Q: What does HSE06+D3(BJ) give for HfSn2S6 (C2/m)?
A: The theoretical Eg is 1.59 eV.

Task: estimate the PBE0 result for 10H-ZnS (P63mc) (remark: doubtful: the k-mesh, or the interpolation on it, may be too coarse).
Answer: theoretical Eg 4.06 eV
As measured, ZnS (phase not stated) has a band gap of 3.66 eV (300 K, direct).